First-principles data

formula	case	theory	remark	result
two-atom system of uncharged Mn and Pd in free space	unrestricted formalism, lowest electronic state obtained	scalar-relativistic MP2	unlike r2SCAN's	net number of unpaired electrons at 1.4 Å 1
an isolated pair of neutral Xe and Bi atoms	lowest electronic state found, spin-unrestricted	scalar-relativistic r2SCAN	-	net number of unpaired electrons at 3 Å 3; net number of unpaired electrons at 3.25 Å 3; net number of unpaired electrons at 3.5 Å 3; net number of unpaired electrons at 3.75 Å 3; net number of unpaired electrons at 4 Å 3
two-atom system of uncharged Cl and K in free space	unrestricted formalism, lowest electronic state obtained	scalar-relativistic CCSD(T)	unlike r2SCAN's	net number of unpaired electrons at 0.25 Å 2; net number of unpaired electrons at 0.7 Å 2; net number of unpaired electrons at 1 Å 0.00
two-atom system of uncharged B and Rb in free space	unrestricted formalism, lowest electronic state obtained	scalar-relativistic r2SCAN	-	net number of unpaired electrons at 0.125 Å 4; net number of unpaired electrons at 0.15 Å 4; net number of unpaired electrons at 0.2 Å 4; net number of unpaired electrons at 0.25 Å 4; net number of unpaired electrons at 0.3 Å 2; net number of unpaired electrons at 0.35 Å 2
two-atom system of uncharged Si and Cr in free space	unrestricted formalism, lowest electronic state obtained	scalar-relativistic ωB97M-V	unlike r2SCAN's	net number of unpaired electrons at 0.3 Å 0.00; net number of unpaired electrons at 0.8 Å 2; net number of unpaired electrons at 1 Å 4; net number of unpaired electrons at 1.1 Å 2; net number of unpaired electrons at 1.2 Å 2
two-atom system of uncharged Cd and Xe in free space	unrestricted formalism, lowest electronic state obtained	scalar-relativistic PBE0	unlike r2SCAN's	net number of unpaired electrons at 0.6 Å 4
two-atom system of uncharged Mo and Ru in free space	unrestricted formalism, lowest electronic state obtained	scalar-relativistic r2SCAN	spin-contaminated, so the true ground state's may differ	net number of unpaired electrons at 0.4 Å 2; net number of unpaired electrons at 0.45 Å 0.00; net number of unpaired electrons at 0.5 Å 0.00; net number of unpaired electrons at 1.1 Å 0.00; net number of unpaired electrons at 1.5 Å 2; net number of unpaired electrons at 1.6 Å 2
two-atom system of uncharged Rb and Zr in free space	unrestricted formalism, lowest electronic state obtained	scalar-relativistic Hartree-Fock	unlike r2SCAN's	net number of unpaired electrons at 1.1 Å 3; net number of unpaired electrons at 1.2 Å 5
two-atom system of uncharged Ne and Si in free space	unrestricted formalism, lowest electronic state obtained	scalar-relativistic r2SCAN	-	net number of unpaired electrons at 0.35 Å 0.00; net number of unpaired electrons at 0.4 Å 0.00; net number of unpaired electrons at 0.45 Å 0.00; net number of unpaired electrons at 0.5 Å 0.00; net number of unpaired electrons at 0.6 Å 2; net number of unpaired electrons at 0.7 Å 2
two-atom system of uncharged Lu and Ir in free space	unrestricted formalism, lowest electronic state obtained	scalar-relativistic ωB97M-V	unlike r2SCAN's	net number of unpaired electrons at 0.6 Å 0.00; net number of unpaired electrons at 0.8 Å 0.00
two-atom system of uncharged Zr and Ta in free space	unrestricted formalism, lowest electronic state obtained	scalar-relativistic PBE0	unlike r2SCAN's	net number of unpaired electrons at 1.8 Å 3; net number of unpaired electrons at 2 Å 3
two-atom system of uncharged Ag and W in free space	unrestricted formalism, lowest electronic state obtained	scalar-relativistic PBE0	unlike r2SCAN's	net number of unpaired electrons at 0.4 Å 3
two-atom system of uncharged Fe and Tl in free space	unrestricted formalism, lowest electronic state obtained	scalar-relativistic CCSD(T)	unlike r2SCAN's	net number of unpaired electrons at 1.3 Å 5
two-atom system of uncharged Sr and Pt in free space	unrestricted formalism, lowest electronic state obtained	scalar-relativistic r2SCAN	-	net number of unpaired electrons at 0.35 Å 4; net number of unpaired electrons at 0.4 Å 4; net number of unpaired electrons at 0.5 Å 2; net number of unpaired electrons at 0.6 Å 2; net number of unpaired electrons at 0.7 Å 2; net number of unpaired electrons at 0.8 Å 0.00
two-atom system of uncharged Fe and Os in free space	unrestricted formalism, lowest electronic state obtained	scalar-relativistic MP2	less sure, as one determinant describes the pair poorly; unlike r2SCAN's	net number of unpaired electrons at 1.4 Å 0.00; net number of unpaired electrons at 1.6 Å 2; net number of unpaired electrons at 1.8 Å 0.00
Li + Li system (two neutral atoms in free space)	unrestricted formalism, lowest electronic state obtained	scalar-relativistic Hartree-Fock	unlike r2SCAN's	net number of unpaired electrons at 0.125 Å 4; net number of unpaired electrons at 0.4 Å 2; net number of unpaired electrons at 0.45 Å 2; net number of unpaired electrons at 1.4 Å 2; net number of unpaired electrons at 1.5 Å 2; net number of unpaired electrons at 1.6 Å 2
an isolated pair of neutral Sc and Br atoms	lowest electronic state found, spin-unrestricted	scalar-relativistic PBE0	unlike r2SCAN's	net number of unpaired electrons at 1.3 Å 0.00; net number of unpaired electrons at 2 Å 0.00
an isolated pair of neutral B and Xe atoms	lowest electronic state found, spin-unrestricted	scalar-relativistic r2SCAN	-	net number of unpaired electrons at 0.45 Å 3; net number of unpaired electrons at 0.5 Å 3; net number of unpaired electrons at 0.6 Å 3; net number of unpaired electrons at 0.7 Å 3; net number of unpaired electrons at 0.8 Å 3; net number of unpaired electrons at 0.9 Å 3
two-atom system of uncharged Sc and Tc in free space	unrestricted formalism, lowest electronic state obtained	scalar-relativistic ωB97M-V	unlike r2SCAN's	net number of unpaired electrons at 0.4 Å 2; net number of unpaired electrons at 1.6 Å 0.00
an isolated pair of neutral Sc and Tl atoms	lowest electronic state found, spin-unrestricted	scalar-relativistic r2SCAN	-	net number of unpaired electrons at 0.7 Å 4; net number of unpaired electrons at 0.8 Å 4; net number of unpaired electrons at 0.9 Å 4; net number of unpaired electrons at 1 Å 2; net number of unpaired electrons at 1.1 Å 2; net number of unpaired electrons at 1.2 Å 4
an isolated pair of neutral Si and Lu atoms	lowest electronic state found, spin-unrestricted	scalar-relativistic r2SCAN	-	net number of unpaired electrons at 1.2 Å 1; net number of unpaired electrons at 1.3 Å 1; net number of unpaired electrons at 1.4 Å 1; net number of unpaired electrons at 1.5 Å 1; net number of unpaired electrons at 1.6 Å 1; net number of unpaired electrons at 1.8 Å 1
two-atom system of uncharged Rh and Re in free space	unrestricted formalism, lowest electronic state obtained	scalar-relativistic Hartree-Fock	unlike r2SCAN's	net number of unpaired electrons at 0.8 Å 6; net number of unpaired electrons at 0.9 Å 6; net number of unpaired electrons at 1 Å 6; net number of unpaired electrons at 1.1 Å 6; net number of unpaired electrons at 1.2 Å 6; net number of unpaired electrons at 2.2 Å 6
two-atom system of uncharged Ru and In in free space	unrestricted formalism, lowest electronic state obtained	scalar-relativistic MP2	unlike r2SCAN's	net number of unpaired electrons at 1.8 Å 1
an isolated pair of neutral Be and Hg atoms	lowest electronic state found, spin-unrestricted	scalar-relativistic ωB97M-V	unlike r2SCAN's	net number of unpaired electrons at 1.5 Å 0.00